Crystal  Space group  System  Theory  Remark  Result
ScNi6C2Te2  Pm  +2.4% biaxial strain in the (100) plane  DFT-PBE  -  electronic DOS in a window of about ±0.4 eV centered on the Fermi energy 0.580 states/eV per atom
Pb3Si4Ge7  Cm  -  DFT-PBE  -  electronic DOS in a window of about ±0.4 eV centered on the Fermi energy 0.121 states/eV per atom
trigonal AlW2Hf2C3  P-3m1, No. 164  (0001) biaxial strain, ε = +3%  DFT-PBE  -  electronic DOS in a window of about ±0.4 eV centered on the Fermi energy 0.334 states/eV per atom; E(ε) − E(0) 30.00 meV/atom; mean in-plane stress (negative in compression) 11.38 GPa
trigonal Co9WTaTi  P3m1, No. 156  ε = +2.4% along [0001], all other strain components zero  revTPSS  -  electronic DOS in a window of about ±0.4 eV centered on the Fermi energy 0.967 states/eV per atom
trigonal WMg4SiO8  P3m1, No. 156  using the Mg4GeSiO8 cell parameters  DFT-r2SCAN  -  electronic DOS in a window of about ±0.4 eV centered on the Fermi energy 0.397 states/eV per atom
CoWP  Pnma  at 12 GPa  DFT-PBE  -  electronic DOS in a window of about ±0.4 eV centered on the Fermi energy 0.614 states/eV per atom
orthorhombic zirconium monosilicide  Cmcm, No. 63  -  DFT-PBE  -  electronic DOS in a window of about ±0.4 eV centered on the Fermi energy 0.427 states/eV per atom
RuGe2  Cmce  -  DFT-PBEsol  -  electronic DOS in a window of about ±0.4 eV centered on the Fermi energy 0.590 states/eV per atom
hexagonal Ti4CP2  P-62m, No. 189  -  BLYP  -  electronic DOS in a window of about ±0.4 eV centered on the Fermi energy 0.688 states/eV per atom
monoclinic Cr5Te8  C2/m, No. 12  (001) biaxial strain, ε = +1%  DFT-PBE  -  electronic DOS in a window of about ±0.4 eV centered on the Fermi energy 0.332 states/eV per atom; electron spin polarization in an energy window around E_F 19.95 %; largest on-site spin moment 3.324 μB
orthorhombic MoWNb2Se8  Pmm2, No. 25  -0.75% [001] uniaxial strain  GFN1-xTB (tight binding)  -  electronic DOS in a window of about ±0.4 eV centered on the Fermi energy 0.559 states/eV per atom; E(ε) − E(0) 0.452 meV/atom; uniaxial stress (tension positive) -0.878 GPa
trigonal HfWCr2N4  P3m1, No. 156  -  DFT-r2SCAN  doubtful  electronic DOS in a window of about ±0.4 eV centered on the Fermi energy 0.517 states/eV per atom
Ti3P-type Ta3Si  -  -1.6% [001] uniaxial strain  DFT-r2SCAN  -  electronic DOS in a window of about ±0.4 eV centered on the Fermi energy 0.557 states/eV per atom; E(ε) − E(0) 3.681 meV/atom; uniaxial stress (tension positive) -4.262 GPa
trigonal Hf4SSe6Te  P3m1, No. 156  -  DFT-r2SCAN  -  electronic DOS in a window of about ±0.4 eV centered on the Fermi energy 0.095 states/eV per atom
orthorhombic Co2TaZr2Si3  Cmc2_1, No. 36  -  DFT-r2SCAN  -  electronic DOS in a window of about ±0.4 eV centered on the Fermi energy 0.597 states/eV per atom
GaB5P3As3  P3m1  +0.5% uniaxial strain along [0001]  WC  -  electronic DOS in a window of about ±0.4 eV centered on the Fermi energy 0.167 states/eV per atom
orthorhombic VTi2HfO8  Pmmm, No. 47  -1% [001] uniaxial strain  DFT-PBEsol  -  electronic DOS in a window of about ±0.4 eV centered on the Fermi energy 0.234 states/eV per atom; electron spin polarization in an energy window around E_F 92.68 %; largest on-site spin moment 0.995 μB; E(ε) − E(0) 1.473 meV/atom; uniaxial stress (tension positive) -4.175 GPa
TiWTa2  C2/m  C2/m order with 67% unlike pairs  PW91  -  electronic DOS in a window of about ±0.4 eV centered on the Fermi energy 1.257 states/eV per atom
bilayer Ruddlesden-Popper Mo2Sr3O7  -  +2% equibiaxial strain in (001), other strain components zero  RPBE  -  electronic DOS in a window of about ±0.4 eV centered on the Fermi energy 0.394 states/eV per atom; mean in-plane stress (negative in compression) 5.789 GPa
Ge7C  C2/m  +0.75% biaxial strain in the (001) plane  optB88-vdW  -  electronic DOS in a window of about ±0.4 eV centered on the Fermi energy 0.121 states/eV per atom
CaTiCo10  P6/mmm  -4.5% biaxial strain in the (0001) plane, other dimensions held  DFT-PBE  doubtful  electronic DOS in a window of about ±0.4 eV centered on the Fermi energy 1.349 states/eV per atom; electron spin polarization in an energy window around E_F -58.80 %; largest on-site spin moment 1.483 μB; E(ε) − E(0) 63.70 meV/atom; mean in-plane stress (negative in compression) -19.33 GPa
trigonal Sn2Cd3MgO6  P3m1, No. 156  -  WC  -  electronic DOS in a window of about ±0.4 eV centered on the Fermi energy 0.122 states/eV per atom
trigonal Cu3S2Se  P3m1, No. 156  -  DFT-r2SCAN  -  electronic DOS in a window of about ±0.4 eV centered on the Fermi energy 0.749 states/eV per atom
monoclinic MoWGe2Si2  Cm, No. 8  -3% equibiaxial strain in (010), other strain components zero  BLYP  -  electronic DOS in a window of about ±0.4 eV centered on the Fermi energy 0.170 states/eV per atom
trigonal Sn4SSe7  P3m1, No. 156  -  DFT-PBEsol  -  electronic DOS in a window of about ±0.4 eV centered on the Fermi energy 0.393 states/eV per atom
RuCo2NiSi8  R3m  -3% uniaxial strain along [11-20]  DFT-PBEsol  -  electronic DOS in a window of about ±0.4 eV centered on the Fermi energy 0.311 states/eV per atom; E(ε) − E(0) 5.324 meV/atom; uniaxial stress (tension positive) -4.166 GPa
rhombohedral ZrHfAl4C5  R3m, No. 160  -3% equibiaxial strain in (0001), other strain components zero  r²SCAN+rVV10  -  electronic DOS in a window of about ±0.4 eV centered on the Fermi energy 0.149 states/eV per atom
orthorhombic NbTaV2O8  Immm, No. 71  nonmagnetic calculation  DFT-PBE  doubtful  electronic DOS in a window of about ±0.4 eV centered on the Fermi energy 0.854 states/eV per atom
trigonal Mo3W2HfN6  P-3m1, No. 164  P = 4 GPa  DFT-PBE  -  electronic DOS in a window of about ±0.4 eV centered on the Fermi energy 0.386 states/eV per atom
monoclinic MoTiN  P2_1/c, No. 14  -  DFT-r2SCAN  -  electronic DOS in a window of about ±0.4 eV centered on the Fermi energy 0.617 states/eV per atom
tetragonal thallium monotelluride  I4/mcm, No. 140  (100) biaxial strain, ε = -1%  DFT-PBE  doubtful  electronic DOS in a window of about ±0.4 eV centered on the Fermi energy 0.234 states/eV per atom; E(ε) − E(0) 0.944 meV/atom
LaAu3Al7  R-3c  -  DFT-PBE  -  electronic DOS in a window of about ±0.4 eV centered on the Fermi energy 0.208 states/eV per atom